When Y12Si5S28(101) in No. 1 is calculated with r2SCAN+rVV10, the γ_surf is 0.76 J/m^2.
We ran DFT (r2SCAN) on HgBeTe2(103) in No. 122 and found that its γ_surf is 0.37 J/m^2.
When CoNi7Si8(110) in No. 2 (without spin polarization) is calculated with DFT (PBEsol), the γ_surf is 2.19 J/m^2.
When TbZnGe(10-13) in No. 194 is calculated with DFT (r2SCAN), the γ_surf is 1.35 J/m^2.
We ran DFT (r2SCAN) on the (201) surface of CrGe in P213 and found that its γ_surf is 1.10 J/m^2.
We ran DFT (r2SCAN) on Sr12CaAu7(11-20) in No. 148 and found that its γ_surf is 0.47 J/m^2.
We ran r2SCAN+rVV10 on Sr3La(CN2)2F5(1-10) in No. 1 and found that its γ_surf is 0.62 J/m^2.
When LiBaSb(10-11) in No. 194 is calculated with DFT (r2SCAN) (remark: perhaps lowered by a distortion), the γ_surf is 0.58 J/m^2.
When the (001) surface of Hg2Cd2ZnTe5 in I-4m2 (another cut) is calculated with DFT (r2SCAN) (remark: may be polar), the γ_surf is 0.93 J/m^2.
We ran DFT (r2SCAN) on Pt7CdGe2(116) in No. 139 and found that its γ_surf is 1.37 J/m^2.
When TiSnO4(011) in No. 31 is calculated with DFT (r2SCAN), the γ_surf is 1.24 J/m^2.
When the (321) surface of Rh3Si7 in Im-3m is calculated with DFT (r2SCAN), the γ_surf is 1.31 J/m^2.